Calculated properties

- MgCd3Se2S2 (Cmm2, no. 35), 1/1 SL: GLLB-SC hole effective mass mh* harmonically averaged over directions 0.509 m₀